Simulation summary

## monoclinic Sn3SiO8 in C2/m, No. 12
WC results
ΔH_f: -1.9 eV/atom

## MgZnCd4Te6 in Cm
PET-OMat-S (machine-learned potential) results
volume: 35 Å³ per atom

## orthorhombic Cu3Ni in Pmmm, No. 47
GGA-PBEsol results
unit cell dimension a: 2.509 Å
lattice parameter b: 3.526 Å
unit cell dimension c: 5.028 Å
mass density: 9.305 g/cc
average nearest-neighbor distance ⟨d_NN⟩: 2.489 Å
separation of the closest pair of atoms: 2.476 Å

## monoclinic TiHfGe2Si2 in C2, No. 5, (100)-oriented surface, 6.5 Å thick
GGA-PBEsol results
average nearest-neighbor distance ⟨d_NN⟩: 2.590 Å
vertical distance between the film's topmost and bottommost nuclei: 4.648 Å
separation of the closest pair of atoms: 2.524 Å